Computed values

## IrNi2Co (P4/mmm)
vdW-DF2 results
magnetic moment: 0.9 μB per atom

## CoTiSi4(11-20) surface (R-3m), 5.4 Å film
optB86b-vdW results
work function: 4.6 eV

## In2CaSr2As4(110) surface (C2/m), 8.1 Å film
mTASK results
electron affinity: 3.1 eV

## Sr2Ag3In6 (P-62m)
r²SCAN results
volume: 26 Å³ per atom

## TaVO5 (Pnma)
PBEsol results
formation energy: -2.7 eV per atom

## Co2CuTe4 (I41/amd)
PBEsol results
density of states within about 0.4 eV of the Fermi level: 0.424 states/eV per atom

## ordered OsSi0.25Ge0.75 (R3)
HSE06 results
calculated band gap: 1.0 eV

## Zn5MgS5Se (Cm), neutral S interstitial (S_{i}), 36-atom cell, from the pure elements
PBEsol results
formation energy: 1.8 eV